anatase TiO₂ with 3 Ti replaced by B plus 1 B interstitial per 16 f.u., lowest-energy configuration found, zero stress, space group P1, axes of the ideal anatase cell with a ≤ b / PBEsol on r²SCAN+rVV10 geometries (remark: not checked against measurements) / mean Born effective charge of O along a -2.74 e / mean Born effective charge of O along b -2.52 e / mean Born effective charge of O along c -2.60 e
In dangling bond (backed by two As and two O) near the Al₂O₃/In-terminated InAs(001) interface, 1.0 Å into the InAs from interface 1, the upper cation-terminated (001) face of InAs against Al2O3, total charge 0, reaction: In• + H2O → In-OH + H / HISS (remark: one path at one site in one model; the released atom ends up bonded, not free; the end is hardly a minimum; the climb out of an intermediate well exceeds this barrier; more than one step, with one saddle converged; not checked against measurements) / reverse barrier 0.04 eV